Computed values

According to r²SCAN ΔSCF on r²SCAN+rVV10 geometries, a surface Cu atom (bonded to 9 Cu, and to Ru of the adsorbate; level with the adsorbate-free surface's top heavy atom; one of 2 alike) beside intact adsorbed tricarbonyl(1,3-cyclohexadiene)ruthenium on bare Cu(111) (coverage 1.14 per nm²) (remark: its lab check passed, but had no case like this; partly dissociated, with a bond stretched by over 18%; at best metastable, as a reacted form is lower) has a Cu 2p3/2 core-level binding energy (CLBE, Fermi-level reference, aligned to one measured peak) of 932.63 eV, a Cu 2p3/2 BE shift from the substrate signal of -0.17 eV, an initial-state component of the Cu 2p3/2 binding energy shift with respect to the substrate line of -0.20 eV and a final-state term of ΔEB(Cu 2p3/2) relative to the substrate peak of 0.03 eV.